First-principles data

[r²SCAN+rVV10] C10H8N4O2 (P21/c): heat of formation = -0.01 eV atom⁻¹
[r²SCAN] CrCo2Ni (P4/mmm): interband contribution to ε2 at 0.5 eV = 33, interband contribution to ε2 at 0.75 eV = 34, interband contribution to ε2 at 1 eV = 42, interband contribution to ε2 at 1.25 eV = 43, interband contribution to ε2 at 1.5 eV = 44, interband contribution to ε2 at 2 eV = 47
[r²SCAN+rVV10] CuC6H8O4·2H2O (P-1, #2): electron effective mass m* along a direction tilted 30° from the reciprocal axis b* = 4.5 m0, conduction-band effective mass at 9° from [011] = 8.1 m0, effective mass of electrons at an angle of 3° to the normal of the (100) plane = 22 m0
[r²SCAN] Fe2Pd5Pt (Pbam, #55): heat of formation = -0.18 eV atom⁻¹
[r²SCAN] Al12GeZn3 (P4/mmm, #123): zinc 3d occupation number per atom = 9.9, occupied Zn 3d band center relative to the Fermi level = -7.96 eV, aluminum 3p occupation number per atom = 2.2, occupied Al 3p band center relative to the Fermi level = -4.63 eV, germanium 4s occupation number per atom = 1.5, occupied Ge 4s band center relative to the Fermi level = -7.74 eV
[HSE06] Li4NiO8Pd3 (C2/m, #12): computed energy gap = 1.53 eV
[r²SCAN] Cu4NiPd7 (P-1, #2): net magnetic moment μ = 0.16 Bohr magnetons per atom
[r²SCAN] AlIr5Ta4 (Pmmm, #47): elastic stiffness constant C11 = 474 GPa, elastic stiffness constant C12 = 195 GPa, elastic stiffness constant C13 = 176 GPa, elastic stiffness constant C22 = 465 GPa, elastic stiffness constant C23 = 225 GPa, elastic stiffness constant C33 = 437 GPa
[r²SCAN] FPuS (P4/nmm, #129): DOS at EF with SOC = 0.55 per eV per atom
[r²SCAN] UTcNi2 (P4/mmm): unscreened free-carrier plasma energy ħω_p = 4.44 eV, lowest unscreened intraband plasma energy over electric-field directions = 4.34 eV, energy of the lowest-lying plasmon = 15.64 eV, solar absorptance αs (opaque) = 40 %, T_lum (film thickness 10 nm) = 12 %, width of the photon-energy range with hyperbolic dispersion = 0.00 eV
[r²SCAN+U] FrGdO8W2 (C2/c, #15): gadolinium 5d occupation number per atom = 1.1, band center ε_5d − E_VBM of occupied Gd states = -2.74 eV, gadolinium 4f occupation number per atom = 7.1, band center ε_4f − E_VBM of occupied Gd states = -2.52 eV, tungsten 5d occupation number per atom = 3.0, band center ε_5d − E_VBM of occupied W states = -3.76 eV
[r²SCAN+rVV10] C12H32Cl2CuN4O8 (P-1, #2): rate of change of the band gap with pressure = -12.5 meV/GPa, computed volumetric deformation potential of the energy gap = 0.16 eV, computed aV (lowest direct gap) = 0.47 eV, bulk modulus = 12.6 GPa